Simulation summary

Compound  Space group  Case  Functional  Remark  E_vac − E_CBM [eV]
AgIn2Te3I (010) surface  Cm  4.4 Å thin film  r²SCAN  -  3.7
InBr3  C2/m  two-dimensional (2D) nanosheet, 1L  BEEF-vdW  -  4.9
Cs2LiSb (010) surface  Cmcm  17.5 Å thin film  r²SCAN  -  1.7
Ga4N2PAs (010) surface  Cm  5.3 Å thin film  r2SCAN+D4  -  4.4
YGaN2 (11-20) surface  P3m1  5.3 Å thin film  TM  doubtful: the cell isn't fully relaxed  2.7
Ba2MgAsSb (100) surface  Cmc21  9.5 Å thin film  HSE06  -  2.6
Mn2TiSe4 (010) surface  Cm  7.0 Å thin film  HSE06  -  4.4
TiVO4  C2221  (110) surface, 13.8 Å film  HSEsol  -  4.6
Ba2PoMnO6  Fm-3m  (110) surface, 5.8 Å film  vdW-DF-C09  not the ground state  3.0
YSc2N3 (100) surface  Pmmn  6.5 Å thin film  BEEF-vdW  -  2.5
BaRh2F12  P-1  two-dimensional (2D) nanosheet, 1L  HISS  -  8.5
Zn2NI (001) surface  Pnma  11.8 Å thin film  r²SCAN  -  4.0
Ga6Te3SeS2  Cm  two-dimensional (2D) nanosheet, 2-layer  HSE06+D3(BJ)  doubtful  3.3
Sb6STe8  Cm  two-dimensional (2D) nanosheet, 2-layer  r2SCAN+rVV10  doubtful  4.5
Hf3Zr2S9Te  Cm  two-dimensional (2D) nanosheet, 2-layer  TM  doubtful  5.1
Pb4SSeTe2 (010) surface  Cm  11.0 Å thin film  vdW-DF3-opt1  -  4.2
In4GaP4As (100) surface  Imm2  6.2 Å thin film  r2SCAN+D3(BJ)  -  4.6
LaTaO4  Cmc21  (110) surface, 3.8 Å film  r²SCAN  -  1.4
SrAs (100) surface  Immm  6.9 Å thin film  r²SCAN  -  2.9
InGa3N2Sb2 (010) surface  Cm  7.6 Å thin film  r²SCAN  -  4.0
MgBiS2Br (100) surface  C2/m  12.6 Å thin film  rMS-RPBEl  -  3.8
BiSO3F (110) surface  P21/m  7.6 Å thin film  r²SCAN  -  2.7
ordered AlP0.8As0.2 (010) surface  Cm  3.9 Å thin film  HSE06  -  3.5
CeS2 (100) surface  P4/nmm  12.0 Å thin film  HSE06  doubtful: this k-mesh is coarse for a metal  6.1